Calculated properties

orthorhombic PdIn₂(100) (#70), t_film = 8.2 Å | vdW-DF3-opt2 | work function: 4.3 eV
trigonal Fe₇Co₂(101̄0) (#164), t_film = 6.9 Å | HSE (remark: doubtful) | work function: 4.2 eV